InGaZnO4 (amorphous, quench rate = 270 K/ps), Ga atom (neighbours O at 1.84, 1.85, 1.85 and 1.89 Å; nearest metal Ga at 3.06 Å; 4.18 Å from the defect) at an O vacancy (charge +1; the missing O was bonded to 1 In, 1 Ga and 2 Zn; nearest metals Ga at 1.8 Å, Zn at 2.1 Å, In at 2.3 Å, Zn at 2.7 Å and Ga at 3.5 Å) by r2SCAN (remark: a learned potential made the glass; it may ionize in a larger cell; this form is never the stable one in HSE06) => s-projected atomic spin population (PAW sphere) 0.004 electrons, p contribution to the atom's net spin in its projector augmented-wave (PAW) sphere 0.005 electrons, nd↑ − nd↓ in the atom's PAW sphere 0.001 electrons
gaseous SO2(OH)⁺, singlet, cation of: hydroxodioxosulfur by ωB97X-D3(BJ) => energy of zero-point vibrations 0.656 eV, lowest harmonic frequency 462 cm-1, maximum harmonic vibrational wavenumber 3591 cm-1
freestanding HfO2 membrane with (001) faces and 6 cation layers, derived from the antipolar orthorhombic Pbca polymorph, indices referred to a 10.0 × 5.2 × 5.0 Å cell, in-plane lattice parameters optimized, as-cut areas used, clean surfaces by r2SCAN+rVV10 (remark: not checked against measurements) => mean metal–ligand bond distance ⟨d⟩ in metal layer 1 numbered from the surface and averaged over the two faces 2.076 angstrom, mean metal–ligand bond distance ⟨d⟩ in metal layer 2 numbered from the surface and averaged over the two faces 2.130 angstrom, mean metal–ligand bond distance ⟨d⟩ in metal layer 3 numbered from the surface and averaged over the two faces 2.132 angstrom
gaseous CoS2, name: cobalt disulfide by B2GP-PLYP-D3(BJ)//ωB97X-D3(BJ) (remark: the quartet is spin-contaminated, so the true gap may differ much; a ground state's spin is unsure) => electronic energy difference E(quartet) − E(sextet) 0.06 eV